Q: What does HSE06 give for Os on Al's site in α-Al2O3 (space group R-3c) (charge +3, spin 1, about C1 symmetry, nucleus: Os with 6 O at 1.83 to 1.96 Å, part of the defect and with the most spin) (remark: transition-metal guests' couplings missed their lab check; much of the isotropic part may be the PAW potential's error; the PAW potential made test molecules' isotropic parts too large; the orbital term is left out, and may be large; the isotropic part lacks core polarization; in a test radical the isotropic part was over 25% off the all-electron value)?
A: The ¹⁸⁹Os isotropic hyperfine coupling constant is -329 MHz.

Q: What does DD-PBE0 on HSE06 geometries give for an osmium dopant on a silicon site in 4H-SiC (4H polytype, charge +2, spin 1, on the quasi-cubic site of Si, about C3v symmetry, nucleus: Os with 4 C at 1.94 Å, part of the defect and with the most spin) (remark: transition-metal guests' couplings missed their lab check; much of the isotropic part may be the PAW potential's error; the PAW potential made test molecules' isotropic parts too large; the orbital term is left out, and may be large; the isotropic part lacks core polarization)?
A: The ¹⁸⁹Os isotropic hyperfine coupling constant is -165 MHz.